Task: estimate the DFT-HSE06 result for an undercoordinated Si atom with three O neighbours near the interface in model 4 of SiO2 on Si(001) (3.3 Å into the amorphous SiO2 from interface 1, total charge 0, reaction: Si• + HF → Si-F + H) (remark: one path at one site in one model; the released atom ends up bonded, not free; not checked against measurements).
Answer: saddle-point energy relative to the neutral dangling bond and HF at infinite separation 0.78 eV